[r²SCAN+rVV10] antipolar orthorhombic (Pbca) HfO2 with Ba on 3.12% of the cation sites and compensating vacancies on 1.56% of the O sites, clamped to the polar phase's (111) plane at -1% biaxial strain, in its own lowest orientation, one quasi-random Hf31BaO63 cell (remark: not checked against measurements): total energy difference with respect to the Pca2_1 ferroelectric film = -25.3 meV per formula unit
[r2SCAN meta-GGA] polar orthorhombic (Pca21) ZrO2 with Gd on 6.25% of the cation sites and compensating vacancies on 1.56% of the O sites, clamped to the polar phase's (001) plane at +1% biaxial strain, in its own lowest orientation, one quasi-random Zr30Gd2O63 cell (remark: not checked against measurements): total energy difference with respect to the Pca2_1 ferroelectric film = -5.2 meV per formula unit
[HSE06 on r²SCAN+rVV10 geometries] o-Hf0.5Zr0.5O2 (Pca2₁, polar), epitaxial constraint: polar phase (001), biaxial strain -2%, orientation of lowest energy for this phase, 1 SQS, Hf16Zr16O64 (remark: not checked against measurements): total energy difference with respect to the Pca2_1 ferroelectric film = -27.1 meV per formula unit
[DFT (PBEsol)] tetragonal-phase HfO2 with space group P42/nmc, in-plane lattice fixed to the polar phase's (101) plane at +1% biaxial strain, most stable orientation of this phase (remark: the same calculation in r2SCAN+rVV10 missed its lab check): total energy difference with respect to the Pca2_1 ferroelectric film = 70.6 meV per formula unit
[HSE06 on r²SCAN+rVV10 geometries] Hf0.5Zr0.5O2 with the monoclinic P21/c structure and 6.25% cationic substitution by Si, epitaxial constraint: polar phase (111), biaxial strain -2%, orientation of lowest energy for this phase, 1 SQS, Hf15Zr15Si2O64 (remark: not checked against measurements; the monoclinic phase is strongly distorted): total energy difference with respect to the Pca2_1 ferroelectric film = -52.1 meV per formula unit
[HSE06 on r²SCAN+rVV10 geometries] Gd-doped antipolar orthorhombic Pbca Hf0.5Zr0.5O2 with 6.25% Gd on the cation sites and 1.56% charge-compensating O vacancies on the O sites, epitaxial constraint: polar phase (001), biaxial strain 0%, orientation of lowest energy for this phase, 1 SQS, Hf15Zr15Gd2O63 (remark: not checked against measurements): total energy difference with respect to the Pca2_1 ferroelectric film = -5.2 meV per formula unit
[HSE06 on r²SCAN+rVV10 geometries] tetragonal P42/nmc ZrO2 with Al substituting 6.25% of the cation sites and charge-compensating vacancies on 1.56% of the O sites, epitaxial constraint: polar phase (111), biaxial strain -1%, orientation of lowest energy for this phase, 1 SQS, Zr30Al2O63 (remark: the same calculation in r2SCAN+rVV10 missed its lab check; the polar phase is strongly distorted): total energy difference with respect to the Pca2_1 ferroelectric film = -4.5 meV per formula unit
[DFT-LDA] polar orthorhombic Hf0.5Zr0.5O2 with Ti substituting for 6.25% of the cations, epitaxial constraint: polar phase (111), biaxial strain +3%, orientation of lowest energy for this phase, 1 SQS, Hf15Zr15Ti2O64 (remark: not checked against measurements): total energy difference with respect to the Pca2_1 ferroelectric film = 0.0 meV per formula unit
[DFT (PBEsol)] antipolar orthorhombic (Pbca) ZrO2 with Sc on 6.25% of the cation sites and compensating vacancies on 1.56% of the O sites, clamped to the polar phase's (111) plane at -1% biaxial strain, in its own lowest orientation, one quasi-random Zr30Sc2O63 cell (remark: not checked against measurements): total energy difference with respect to the Pca2_1 ferroelectric film = -10.2 meV per formula unit
[DFT-LDA] Hf0.5Zr0.5O2 with the monoclinic P21/c structure and 6.25% cationic substitution by Ge, epitaxial constraint: polar phase (001), biaxial strain +2%, orientation of lowest energy for this phase, 1 SQS, Hf15Zr15Ge2O64 (remark: not checked against measurements): total energy difference with respect to the Pca2_1 ferroelectric film = -69.4 meV per formula unit
[DFT (PBEsol)] Ca-doped antipolar orthorhombic Pbca HfO2 with 3.12% Ca on the cation sites and 1.56% charge-compensating O vacancies on the O sites, epitaxial constraint: polar phase (001), biaxial strain -2%, orientation of lowest energy for this phase, 1 SQS, Hf31CaO63 (remark: not checked against measurements): total energy difference with respect to the Pca2_1 ferroelectric film = -45.3 meV per formula unit
[HSE06 on r²SCAN+rVV10 geometries] Sr-doped antipolar orthorhombic Pbca HfO2 with 3.12% Sr on the cation sites and 1.56% charge-compensating O vacancies on the O sites, epitaxial constraint: polar phase (001), biaxial strain 0%, orientation of lowest energy for this phase, 1 SQS, Hf31SrO63 (remark: not checked against measurements): total energy difference with respect to the Pca2_1 ferroelectric film = -15.6 meV per formula unit
[DFT (PBEsol)] Mg-doped antipolar orthorhombic Pbca HfO2 with 3.12% Mg on the cation sites and 1.56% charge-compensating O vacancies on the O sites, epitaxial constraint: polar phase (001), biaxial strain -3%, orientation of lowest energy for this phase, 1 SQS, Hf31MgO63 (remark: not checked against measurements): total energy difference with respect to the Pca2_1 ferroelectric film = -85.1 meV per formula unit
[r2SCAN meta-GGA] monoclinic (P21/c) ZrO2 with Y on 6.25% of the cation sites and Ta on 6.25% of the cation sites, clamped to the polar phase's (001) plane at +2% biaxial strain, in its own lowest orientation, one quasi-random Zr28Y2Ta2O64 cell (remark: not checked against measurements): total energy difference with respect to the Pca2_1 ferroelectric film = -74.4 meV per formula unit
[r²SCAN+rVV10] polar orthorhombic ZrO2 (space group 29) with cation-site Sr at 3.12% and compensating O vacancies on 1.56% of the O sublattice, epitaxial constraint: polar phase (001), biaxial strain +3%, orientation of lowest energy for this phase, 1 SQS, Zr31SrO63 (remark: not checked against measurements): total energy difference with respect to the Pca2_1 ferroelectric film = -24.4 meV per formula unit
[DFT (PBEsol)] tetragonal-phase ZrO2 with space group P42/nmc, in-plane lattice fixed to the polar phase's (001) plane at -1% biaxial strain, most stable orientation of this phase (remark: the same calculation in r2SCAN+rVV10 missed its lab check): total energy difference with respect to the Pca2_1 ferroelectric film = 25.1 meV per formula unit